{"formula": "Cmc21 BaZnF4(010) on P63/mmc WSe2(0001)", "xc": "r2SCAN+rVV10", "work of separation per unit area [J/m²]": 0.292, "shortest distance across the interface [Å]": 2.98, "interface dipole [eV]": -0.239}